According to r2SCAN, Cu$_{i}$ in bixbyite yttrium sesquioxide (remark: the guest may have taken a host atom's site; this charge state isn't settled) has a Bader charge of the Cu atom in charge state -2 of -0.50 e.